DFT results

niobium phosphide (NbP) (I4_1md, tetragonal), -1.5% axial strain in the [001] direction by PBE -> strain energy per atom 1.995 meV atom⁻¹, uniaxial stress (tension positive) -2.442 GPa
magnesium orthosilicate (Mg2SiO4) (Fd-3m, cubic), (001) biaxial strain, ε = -1% by PET-OMat-S (machine-learned potential) -> strain energy per atom 2.087 meV atom⁻¹, ⟨σ_∥⟩ (tension positive) -3.531 GPa
HfTi3O8 (Cm), -3.6% biaxial strain in the (001) plane, other dimensions held by PET-MAD-S 1.6+D3(BJ) (machine-learned potential) -> strain energy per atom 45.73 meV atom⁻¹, ⟨σ_∥⟩ (tension positive) -17.49 GPa
GeSi3O8 (C2, monoclinic), (001)-plane biaxial strain: +2%, cell clamped out of plane by rigid-ion Morse (force field) -> strain energy per atom 1.615 meV atom⁻¹, ⟨σ_∥⟩ (tension positive) 0.850 GPa
Ta4NiAl11 (C222), +2% biaxial strain in the (001) plane, other dimensions held by EAM (force field) (remark: doubtful: it relaxed to a cell whose proportions differ from the given one's by over 8%) -> strain energy per atom 41.08 meV atom⁻¹, ⟨σ_∥⟩ (tension positive) 3.598 GPa
RbCa4AsO3 (P-6m2, hexagonal), -0.8% axial strain in the [0001] direction by r²SCAN -> strain energy per atom 0.259 meV atom⁻¹, uniaxial stress (tension positive) -0.409 GPa
Ge3Si5 (Pmm2), +3% biaxial strain in the (001) plane, other dimensions held by r²SCAN -> strain energy per atom 23.31 meV atom⁻¹, ⟨σ_∥⟩ (tension positive) 5.547 GPa
cryolite-type Na3ScCl6, (001) biaxial strain, ε = -0.8% by PET-OMAD-S (machine-learned potential) -> strain energy per atom 0.449 meV atom⁻¹, ⟨σ_∥⟩ (tension positive) -0.392 GPa
FeCoB2 (P2_1/m, monoclinic), +4.5% [001] uniaxial strain, lateral dimensions fixed by MACE-MPA-0 (machine-learned potential) -> strain energy per atom 16.11 meV atom⁻¹, uniaxial stress (tension positive) 13.94 GPa
InAlSb2 (Pmn2_1, orthorhombic), (100)-plane biaxial strain: +1.5%, cell clamped out of plane by PBE -> strain energy per atom 4.261 meV atom⁻¹, ⟨σ_∥⟩ (tension positive) 1.272 GPa
Ge3SiO8 (P2, monoclinic), (100)-plane biaxial strain: -2.25%, cell clamped out of plane by PET-OMAD-S (machine-learned potential) -> strain energy per atom 18.47 meV atom⁻¹, ⟨σ_∥⟩ (tension positive) -15.54 GPa
SnHfSiO6 (P2), -1.5% uniaxial strain along [010] by LDA -> strain energy per atom 0.527 meV atom⁻¹, uniaxial stress (tension positive) -0.525 GPa
InTe, sheet, +2% biaxial strain in its plane by PW91 -> strain energy per atom 4.230 meV atom⁻¹, mean in-plane 2D stress (positive = tensile) 0.986 N/m
Zn5S3Te2 (R3m, rhombohedral), -3% axial strain in the [11-20] direction by Stillinger-Weber (force field) -> strain energy per atom 8.917 meV atom⁻¹, uniaxial stress (tension positive) -4.088 GPa
Pb2ZrSnO6 (P4mm), -0.75% biaxial strain in the (100) plane by PET-OMat-S (machine-learned potential) -> strain energy per atom 1.266 meV atom⁻¹, ⟨σ_∥⟩ (tension positive) -1.899 GPa
Ca2SrTi3O9 (Amm2, orthorhombic), -1.5% axial strain in the [100] direction by rigid-ion Morse (force field) (remark: doubtful) -> strain energy per atom 1.744 meV atom⁻¹, uniaxial stress (tension positive) -3.231 GPa